Simulation summary

compound; space group; functional; result; lab value
WCu; #194; DFT (r2SCAN); "calculated density 13.69 g/cm³; mean nearest-neighbour (NN) spacing 2.476 Å; a 3.753 Å; length of lattice vector c 4.919 Å; avg. NN distance at the W site (6 neighbors) 2.491 Å"; -
ordered SiTe₁.₅S₀.₅; #5; DFT (r2SCAN); "calculated density 4.117 g/cm³; mean nearest-neighbour (NN) spacing 2.341 Å; a 11.20 Å; lattice parameter b 6.416 Å; length of lattice vector c 6.165 Å; lattice parameter β (conventional cell) 120.9 degrees"; -
zinc monoselenide; #156; hybrid DFT (HSE06); "calculated density 5.174 g/cm³; mean nearest-neighbour (NN) spacing 2.468 Å; a 4.030 Å; length of lattice vector c 32.94 Å; avg. NN distance at the Se site (4 neighbors) 2.469 Å"; ZnSe (F-43m): density 5.27 g/cm³ (300 K)
Sb₃PS₂Se₄; #8; rVV10; "calculated density 4.766 g/cm³; mean nearest-neighbour (NN) spacing 2.572 Å; a 14.30 Å; lattice parameter b 3.934 Å; length of lattice vector c 9.741 Å; lattice parameter β (conventional cell) 99.12 degrees"; -
ZnCrP2O7; P1; DFT (PBEsol); "calculated density 3.870 g/cm³; mean nearest-neighbour (NN) spacing 1.612 Å; a 4.603 Å; lattice parameter b 5.250 Å; length of lattice vector c 5.547 Å; avg. NN distance at the Cr site (5 neighbors) 2.121 Å"; -
Ni5Pt3Al2; Pm; DFT (r2SCAN); "calculated density 12.39 g/cm³; mean nearest-neighbour (NN) spacing 2.511 Å; a 5.709 Å; lattice parameter b 3.726 Å; length of lattice vector c 5.879 Å; lattice parameter β (conventional cell) 91.64 degrees"; -
ScCd₂; #191; DFT (PBEsol); "calculated density 7.162 g/cm³; mean nearest-neighbour (NN) spacing 2.894 Å; a 4.775 Å; length of lattice vector c 3.168 Å; avg. NN distance at the Sc site (14 neighbors) 3.178 Å"; -
ordered CdS₀.₃₇₅Se₀.₆₂₅; #160; DFT (r2SCAN); "calculated density 5.245 g/cm³; mean nearest-neighbour (NN) spacing 2.596 Å; a 4.267 Å; length of lattice vector c 83.73 Å; avg. NN distance at the Cd site (4 neighbors) 2.615 Å"; -
Pd₃Mg; #139; DFT (r2SCAN); "calculated density 9.358 g/cm³; mean nearest-neighbour (NN) spacing 2.773 Å; a 3.966 Å; length of lattice vector c 7.751 Å; avg. NN distance at the Mg site (12 neighbors) 2.783 Å"; -
ZnZr2N; R-3m; DFT (r2SCAN); "calculated density 6.761 g/cm³; mean nearest-neighbour (NN) spacing 2.428 Å; a 3.279 Å; length of lattice vector c 20.72 Å; avg. NN distance at the Zn site (12 neighbors) 3.092 Å"; -
TiAg2Ga; P63/mmc; DFT (r2SCAN); "calculated density 8.015 g/cm³; mean nearest-neighbour (NN) spacing 2.684 Å; a 4.369 Å; length of lattice vector c 8.355 Å; avg. NN distance at the Ag site (11 neighbors) 2.799 Å"; -
Ti2Sn; P-62m; DFT (r2SCAN); "calculated density 6.374 g/cm³; mean nearest-neighbour (NN) spacing 2.908 Å; a 5.259 Å; length of lattice vector c 4.665 Å; avg. NN distance at the Sn site (12 neighbors) 2.967 Å"; -